Computed values

La2Y3In4 in P21/c
functional: DFT-r2SCAN
elastic constant (C11): 86.8 GPa
elastic constant (C12): 46.3 GPa
elastic constant (C13): 33.7 GPa
elastic constant (C22): 85.7 GPa
elastic constant (C23): 34.6 GPa
elastic constant (C33): 95.0 GPa

RuGa6 in Cmcm, No. 63
functional: DFT-r2SCAN
colour CIELAB (L*): 83
colour CIELAB (a*): 1
colour CIELAB (b*): 1
colour CIELAB (C*): 1

Zr4InC2As in P-6m2, No. 187
functional: DFT-r2SCAN
mean Bader charge (Zr): 1.70 e
mean Bader charge (In): -0.97 e
mean Bader charge (C): -2.21 e
mean Bader charge (As): -1.41 e

Ca4AsS2Cl in I4/mmm
functional: DFT-HSE06
computed band gap: 2.23 eV